Computed values

compound & case & method & remark & result \\
\hline
amorphous-phase Na$_{2}$Si$_{2}$O$_{5}$ & reaction Na-O + NH3 → Na-NH2 + H-O of one molecule with one Na-O bond, for cleavage of one typical Na–O bond of length 2.28 Å, Na center bound to 5 O, departing O bound to 1 Si and 3 Na, angles at O of 86°, 99° and 134° to the bond & r2SCAN+rVV10 & barely checked against measurements; a learned potential made the glass; other bonds change too; probably about 0.2 eV too low, to judge by coupled cluster on molecules; the search is unsure in glasses with a metal; includes a lasting rearrangement of the glass & transition-state energy relative to the gas-phase molecule and pristine glass 1.65 eV \\
hydroxylated (101) face of α-cristobalite (SiO$_{2}$) bearing 4.9 Q³ silanols per nm² & etch step (*O)SiF3 + HCl(g) + NH3(g) → *OH + NH3(g) + SiClF3(g) (HCl breaking the last Si-O back bond, with NH3 as the proton's relay; once the site has reacted with 2 HF), 1.63 nm² supercell & HSE06-D3(BJ)//r2SCAN+rVV10 with a CCSD(T) cluster correction & r2SCAN+rVV10 missed its lab check on barriers; a higher saddle may lie on the way; the saddle covers only a later part of the step & barrier height relative to the separated reactants -0.12 eV \\
amorphous-phase Zr$_{2}$Al$_{2}$O$_{7}$ & reaction Al-O + H2 → Al-H + H-O of one molecule with one Al-O bond, at a representative 2.08 Å Al–O bond, attacked Al coordinated by 5 O, leaving O by 2 Al and 2 Zr at 91°, 94° and 109° to the bond & r2SCAN on r2SCAN+rVV10 geometries & barely checked against measurements; a learned potential made the glass; other bonds change too; probably about 0.2 eV too low, to judge by coupled cluster on molecules; the search is unsure in glasses with a metal; a higher saddle may lie on the way & transition-state energy relative to the gas-phase molecule and pristine glass 2.08 eV; transition-state energy above the molecule's lowest state beside the bond 0.99 eV \\
amorphous-phase TeO$_{2}$ & reaction Te-O + H2O → Te-OH + H-O of one molecule with one Te-O bond, for one representative 2.13 Å Te–O bond, attacked Te coordinated by 4 O, leaving O by 2 Te, Te–O–Te angle 132° & rev-vdW-DF2 on r2SCAN+rVV10 geometries & barely checked against measurements; a learned potential made the glass; probably about 0.2 eV too low, to judge by coupled cluster on molecules & transition-state energy relative to the gas-phase molecule and pristine glass 1.22 eV \\
amorphous MgSiO3 & reaction Mg-O + H2 → Mg-H + H-O of one molecule with one Mg-O bond, at one 2.03 Å bond picked as typical, with the attacked Mg bonded to 5 O, and the leaving O to 1 Si and 2 Mg at angles of 121° and 124° to the bond & r2SCAN on r2SCAN+rVV10 geometries & barely checked against measurements; a learned potential made the glass; other bonds change too; probably about 0.2 eV too low, to judge by coupled cluster on molecules; the search is unsure in glasses with a metal & transition-state energy relative to the gas-phase molecule and pristine glass 2.33 eV; transition-state energy above the molecule's lowest state beside the bond 1.90 eV \\
amorphous HfSiO4 & reaction Hf-O + H2S → Hf-SH + H-O of one molecule with one Hf-O bond, at one 2.06 Å bond picked as typical, with the attacked Hf bonded to 6 O, and the leaving O to 3 Hf at angles of 111° and 115° to the bond & r2SCAN on r2SCAN+rVV10 geometries & barely checked against measurements; a learned potential made the glass; other bonds change too; probably about 0.2 eV too low, to judge by coupled cluster on molecules; the search is unsure in glasses with a metal; the attacked bond doesn't fully break & transition-state energy relative to the gas-phase molecule and pristine glass 1.88 eV; transition-state energy above the molecule's lowest state beside the bond 0.69 eV \\
fluorine-passivated β-Ga$_{2}$O$_{3}$(010) with 11.6 fluorine atoms per nm² & ligand transfer F* + SiBr4 → Br* + SiFBr3, which hands Br to a top Ga atom (originally bonded to 3 F and 2 O), surface unit cell of 1.37 nm² & rev-vdW-DF2//r2SCAN+rVV10 & r2SCAN+rVV10 missed its lab check on barriers; the saddle covers only part of the step; the surface is metastable, as it has a lower form & TS energy relative to separated reactants -0.01 eV \\
hydrogenated a-SiC containing 42 atom % H (Si$_{40}$C$_{44}$H$_{60}$ supercell) & reaction Si-H + H2S → Si-SH + H2 of one molecule with one Si-H bond, scissile bond 1.49 Å, one site picked for low product energy, Si reaction center bound to 1 H and 3 C, departing H bound to 1 Si & r2SCAN+rVV10 & barely checked against measurements; the glass is a bond-switching model; probably about 0.2 eV too low, to judge by coupled cluster on molecules & transition-state energy relative to the gas-phase molecule and pristine glass 1.98 eV; transition-state energy above the molecule's lowest state beside the bond 1.33 eV \\